Calculated properties

Formula; Space group; Method; Remark; Formation energy [eV per atom]; experiment
Ni7IrGe2Si6; Pm; PET-OMat-S (machine-learned potential); -; -0.4; -
V5TaCN5; P3m1; DFT (LDA); doubtful: it includes the strain energy of another functional's geometry; -1.2; -
Sb2GaP3; Imm2; PBE+D3(BJ); doubtful: it includes the strain energy of another functional's geometry; 0.0; -
Ni9PtMn2; P4/mmm; PET-OMat-S (machine-learned potential); -; -0.1; -
Bi2InSbSe6; R3m; DFT (LDA); -; -0.4; -
HfMoN2; P-3m1; DFT (r2SCAN); -; -1.0; -
ReMoS4; P-6m2; DFT-PBE; doubtful: it includes the strain energy of another functional's geometry; -0.6; -
BaCaTi2O6; Imm2; WC; doubtful: it includes the strain energy of another functional's geometry; -3.2; -
NiReGe; F-43m; MACE-MPA-0 (machine-learned potential); -; 0.4; -
Ti3HfO8; C2/m; SevenNet-l3i5 (machine-learned potential); -; -3.1; -
PbGeBi2; P3m1; DFT-PBE; -; 0.2; -
PZT 50/50 (Pb2ZrTiO6); P4/mmm; LAK; doubtful: it includes the strain energy of another functional's geometry; -2.7; -
Ag3Ru; Cmmm; DFT (r2SCAN); doubtful: it includes the strain energy of another functional's geometry; 0.3; -
rock-salt NbC; Fm-3m; rSCAN; -; -0.7; formation enthalpy = -33.2 kcal/mol (298 K)
Ti2N2O; Cmc21; DFT-PBE; doubtful: it includes the strain energy of another functional's geometry; -1.8; -
Nb3Ta2As5; R-3m; DFT (LDA); -; -0.2; -
PbSiCO; P3m1; rev-vdW-DF2; -; -0.5; -
NbTaN2; P-6; DFT-PBE; -; -1.3; -
ZrTi4N5; R-3m; BLYP; doubtful: it includes the strain energy of another functional's geometry; -1.9; -
SnSi5C6; P3m1; PET-MAD-S 1.6 (machine-learned potential); -; -0.1; -
Al2AsSb; P3m1; PET-MAD-S 1.6 (machine-learned potential); -; -0.4; -
HgNi3C; Pm-3m; DFT-PBE; -; 0.1; -
KLaHf2O6; P4/mmm; SevenNet-0+D3(BJ) (machine-learned potential); -; -3.4; -
GeBi2S2Te2; R-3m; rev-vdW-DF2; -; -0.1; -